WMoS3Se [P2/m, no. 10], freestanding sheet, 1L by r²SCAN+D3(BJ) (remark: doubtful) → ionization energy 5.67 eV
Mg2SeI2, freestanding sheet by WC → ionization energy 6.15 eV
Al5PAsSb3 [Imm2], (010) surface, 4.2 Å film by HSE12 → ionization energy 5.48 eV
Li4BaAs2(11-20) surface [R-3m, no. 166], 11.1 Å thick by HISS → ionization energy 4.09 eV
SnGe4S3Te2(11-20) surface [R3m, no. 160], 6.0 Å thick by PBEsol → ionization energy 4.70 eV
germanium diarsenide [Pbam, no. 55], freestanding sheet, 1L by PBEsol+D3(BJ) → ionization energy 5.20 eV
Ba2Ca2SbBiS(100) surface [I4mm, no. 107], 13.0 Å thick by mBEEF → ionization energy 2.86 eV
KInGe2O6(001) surface [C2/c, no. 15], 5.4 Å thick by r2SCAN → ionization energy 6.21 eV
BeZnTe2 [I-42d], (110) surface, 8.3 Å film by PBEsol → ionization energy 5.28 eV
Sc4C2SSe(11-20) surface [P-6m2, no. 187], 6.9 Å thick by r2SCAN → ionization energy 4.35 eV
rubidium hexafluorobismuthate(11-20) surface [R-3, no. 148], 11.7 Å thick by HSE06 → ionization energy 11.39 eV
MgAl2Se4, freestanding sheet by LDA → ionization energy 5.14 eV
Rb2CaBr4(100) surface [C2/m, no. 12], 12.2 Å thick by HSE06 → ionization energy 6.66 eV
europium hydride bromide(100) surface [P4/nmm, no. 129], 10.1 Å thick by HSE06 → ionization energy 3.69 eV
MgAc2O4(100) surface [I4/mmm, no. 139], 9.8 Å thick by LDA → ionization energy 4.07 eV
Rb2CuTaSe4(010) surface [Fddd, no. 70], 13.8 Å thick by optB88-vdW → ionization energy 4.43 eV
In4GaP2As3(100) surface [C2, no. 5], 18.7 Å thick by r²SCAN+D3(BJ)-ATM → ionization energy 4.74 eV
calcium wolframate(010) surface [P2/c, no. 13], 17.3 Å thick by PBEsol → ionization energy 7.24 eV
InSe2 [C2/m, no. 12], freestanding sheet, 1L by HSE03 → ionization energy 5.97 eV
InSb5Se4Te5, sheet by MS1 (remark: doubtful) → ionization energy 5.05 eV
dilithium metasilicate(110) surface [Cmc21, no. 36], 9.3 Å thick by PBE0@PBE → ionization energy 7.39 eV
GaAl3P2As2(11-20) surface [P3m1, no. 156], 5.9 Å thick by HISS → ionization energy 6.27 eV
BaS3 [Aea2], (100) surface, 10.3 Å film by PBEsol+D3 → ionization energy 3.96 eV
BaInTaO5, (110) slab, ~11 Å thick, indexed on the ordered crystal's axes, outermost Ba replaced by Pb by HISS → ionization energy 7.78 eV